Calculated properties

| formula | case | theory | remark | result |
|---|---|---|---|---|
| monolayer MoSe2 on a polar monolayer of α-In2Se3-type In2S3 | 2×2 on √3×√3 cells, rotated by 30°, the polar layer strained to fit, the polar layer's dipole towards MoSe2, which lies on its fourfold side | rev-vdW-DF2 | not checked against measurements | valence-band offset ΔE$_v$ (MoSe$_2$ minus polar layer) 0.065 eV; valence band edge E$_v$ of MoSe$_2$ referenced to the vacuum level beneath the polar layer -7.006 eV; conduction band edge difference (MoSe$_2$ minus polar layer) 0.307 eV; conduction-band minimum (CBM) energy of MoSe$_2$, with the vacuum level below the polar layer set to zero -5.479 eV |
| stack of amorphous HfO2 on monolayer MoS2 | interface 2 | HSE06+D3(BJ) | one small model of the interface; this method missed its lab check | valence band offset (VBM of monolayer MoS2 less that of amorphous HfO2) 0.91 eV; conduction band offset (CBM of amorphous HfO2 less that of monolayer MoS2) 2.52 eV |
| a-ZrO$_2$/a-SiO$_2$ stack | interface 1 | DFT-r2SCAN | one small model of the interface; the same calculation in HSE06 missed its lab check | VBO, E$_{VBM}$(a-ZrO$_2$) − E$_{VBM}$(a-SiO$_2$) 0.66 eV; ΔE$_C$ = E$_C$(a-SiO$_2$) − E$_C$(a-ZrO$_2$) 1.71 eV |
| a stack of amorphous HfO2 on amorphous InGaZn4O7 | interface 2 | TASK | one small model of the interface; the same calculation in HSE06 missed its lab check | VBO, E$_{VBM}$(a-InGaZn$_4$O$_7$) − E$_{VBM}$(a-HfO$_2$) 0.20 eV; ΔE$_C$ = E$_C$(a-HfO$_2$) − E$_C$(a-InGaZn$_4$O$_7$) 2.87 eV |
| stack of SiO2 on Si(001) (model 2) | interface 2 | TASK | one small model of the interface; the same calculation in HSE06 missed its lab check | hole barrier from Si into amorphous SiO$_2$ (VBM of Si minus VBM of amorphous SiO$_2$) 3.58 eV; conduction band edge offset between Si and amorphous SiO$_2$ (positive when the Si edge is lower) 3.91 eV |
| stack of Al2O3 on Ga-terminated GaSb(001) | interface 2, the lower cation-terminated (001) face of GaSb against Al2O3 | DFT-HSE06 | one small model of the interface; this method missed its lab check | VBO (VBM of GaSb minus VBM of amorphous Al$_2$O$_3$) 3.85 eV; conduction band offset (CBO) of amorphous Al$_2$O$_3$ relative to GaSb, positive if the amorphous Al$_2$O$_3$ CBM is higher 1.03 eV |
| bilayer heterojunction with a SnS$_2$ top layer and a polar CuInP$_2$Se$_6$ bottom layer | √3×√3 on 1×1 cells, rotated by 30°, the polar layer strained to fit, the polar layer's dipole away from SnS2, which lies on its side without the Cu | rev-vdW-DF2 with spin-orbit coupling | not checked against measurements | valence-band offset ΔE$_v$ (SnS$_2$ minus polar layer) -1.017 eV; valence band edge E$_v$ of SnS$_2$ referenced to the vacuum level beneath the polar layer -6.427 eV; conduction band edge difference (SnS$_2$ minus polar layer) -0.271 eV; conduction-band minimum (CBM) energy of SnS$_2$, with the vacuum level below the polar layer set to zero -4.879 eV |
| 1L-MoSe$_2$ on polar 1L-Ga$_2$Se$_3$ (α-In$_2$Se$_3$ type) | 2×2 on √3×√3 cells, rotated by 30°, the polar layer strained to fit, the polar layer's dipole away from MoSe2, which lies on its sixfold side | HSE06 on r2SCAN+rVV10 geometries | not checked against measurements | valence-band offset ΔE$_v$ (MoSe$_2$ minus polar layer) 0.950 eV; valence band edge E$_v$ of MoSe$_2$ referenced to the vacuum level beneath the polar layer -4.471 eV; conduction band edge difference (MoSe$_2$ minus polar layer) 1.020 eV; conduction-band minimum (CBM) energy of MoSe$_2$, with the vacuum level below the polar layer set to zero -2.542 eV |
| a-HfO$_2$/a-Al$_2$O$_3$ stack | interface 1 | DFT-HSE06 | one small model of the interface; this method missed its lab check | VBO, E$_{VBM}$(a-HfO$_2$) − E$_{VBM}$(a-Al$_2$O$_3$) 0.15 eV; ΔE$_C$ = E$_C$(a-Al$_2$O$_3$) − E$_C$(a-HfO$_2$) -0.27 eV |
| stack of pseudomorphic Si0.75Ge0.25 on Si(001) | interface 1 | DFT-r2SCAN | the same calculation in HSE06 missed its lab check | valence band offset (VBM of Si0.75Ge0.25 less that of Si) 0.24 eV |
| stack of SiO2 on 4H-SiC(1-100) | interface 2 | DFT-r2SCAN | one small model of the interface; the same calculation in HSE06 missed its lab check | valence band offset (VBM of 4H-SiC less that of amorphous SiO2) 2.07 eV; conduction band offset (CBM of amorphous SiO2 less that of 4H-SiC) 1.68 eV |
| monolayer PtS2 on a polar monolayer of α-In2Se3-type Ga2S3 | 1×1 on 1×1 cells, the polar layer strained to fit, the polar layer's dipole towards PtS2, which lies on its fourfold side | rev-vdW-DF2 with spin-orbit coupling | not checked against measurements | valence-band offset ΔE$_v$ (PtS$_2$ minus polar layer) -0.708 eV; valence band edge E$_v$ of PtS$_2$ referenced to the vacuum level beneath the polar layer -7.532 eV; conduction band edge difference (PtS$_2$ minus polar layer) -0.859 eV; conduction-band minimum (CBM) energy of PtS$_2$, with the vacuum level below the polar layer set to zero -5.989 eV |